{"formula": "amorphous InGaZnO4", "case": "O atom (bonded to 3 In and 1 Zn; 3.39 Å from the defect) at interstitial H (charge -1; as H on metal; nearest metals Zn at 1.7 Å, In at 1.8 Å, Ga at 2.9 Å, Zn at 3.0 Å and In at 3.2 Å)", "xc": "r2SCAN", "remark": "not checked against measurements; a learned potential made the glass; usually not the lowest form at this charge; includes a lasting rearrangement of the glass; without the cell's charged background, about 0.2 eV higher per unit of positive charge; with the core hole its sign may differ", "initial-state contribution to the O 1s binding energy shift from the average over O atoms in the defect-free film [eV]": 0.08, "O 1s binding energy shift in the initial-state approximation, relative to the same atom without the defect [eV]": 0.11}
{"formula": "amorphous SiO2 surface at a coverage of 4.1 OH per nm²", "case": "C atom (in C11H24N3Zr; bonded to 3 H and N; C-N 1.47 Å; one of 4 alike) of reacted ZrCp(NMe2)3 (turned into C11H24N3Zr (with H from the slab, on O)), adsorption density 0.69 nm⁻²", "xc": "r2SCAN ΔSCF on r2SCAN+rVV10 geometries", "remark": "its lab check passed, but had no case like this; one small patch, and a learned potential made the glass; the surface is metastable, as it has a lower form; other products may be lower", "E_B(C 1s) (adsorbate-free surface E_vac = 0, calibrated to one experimental line) [eV]": 290.77}
{"formula": "fluorinated (-111) surface of monoclinic HfO2 with 18.3 F atoms per nm²", "case": "C atom (in C2H6, which has no bond to the surface; bonded to 3 H and C; one of 2 alike) of reacted AlMe3 (split into CH3Al (on F) and C2H6 (with no bond to the surface)), adsorption density 0.76 nm⁻²", "xc": "PBEsol ΔSCF on r2SCAN+rVV10 geometries", "remark": "not checked against measurements; the surface is metastable, as it has a lower form; other products may be lower", "C 1s binding energy shift relative to C bonded to 3 H and Al in gas-phase trimethylaluminum [eV]": 1.15}
{"formula": "bare W(110) surface", "case": "bis(tert-butylimido)bis(dimethylamido)molybdenum adsorbed on a full inhibitor layer of butylphosphonic acid (bound by BuPO3H2 → PC4H10O3* + ½ H2; 5.4 per nm²), less one molecule per cell,, 1.48 nm² surface unit cell", "xc": "r2SCAN+rVV10", "remark": "not checked against measurements; the reference layer relaxed to a lower form", "adsorption energy for molecular (undissociated) adsorption, negative if favourable [eV]": -0.69}
{"formula": "H/Si(110) (1 H on each first-layer Si)", "case": "(dimethylamino)trimethylsilane adsorbed, 1.25 nm² surface unit cell", "xc": "transition-state theory on HSE06-D3(BJ)//r2SCAN+rVV10", "remark": "not checked against measurements", "log10 of the rate constant for non-dissociative desorption in s⁻¹ at 150 °C": 11.7, "log10 of the rate constant for non-dissociative desorption in s⁻¹ at 250 °C": 12.7}
{"formula": "NH3 + Si(OH)(SiH3)3 reaction yielding Si(OH)(NH2)(SiH3)2 + SiH4 in water", "case": "un-ionized molecules at 1 M in pure water, without explicit solvation", "xc": "DLPNO-CCSD(T)/CBS//B3LYP-D4 plus ωB97M-V/SMD solvation", "remark": "checked against only a few measurements", "Gibbs free energy of reaction at 25 °C [kJ/mol]": -54.9}
{"formula": "aqueous cleavage of the Hf-O bond of Hf(OH)3-OZr(OH)3 (a cluster model of doped or mixed HfO2) by H2O2 (keeping its O-O bond)", "case": "3 additional explicit water molecules, 1 M etchant, alternative to the lowest pathway found, incoming group binds to the metal first", "xc": "LC-ωPBE-D3(BJ)/SMD//B3LYP-D4", "remark": "this method missed its lab check; the metal has fewer neighbors than in many solids, so may react far more easily than its film; the metal may hold too few waters; ωB97M-V's barriers on metals are below measured ones; forms with a further bridge, which can be much lower, were left out", "ΔG‡ at 25 °C (maximum rise in G from the reactants or any prior minimum) [kJ/mol]": 71.4}